DFT-PBEsol gives MgGeNP [P3m1, no. 156] a mean atomic volume of 17 Å³ per atom.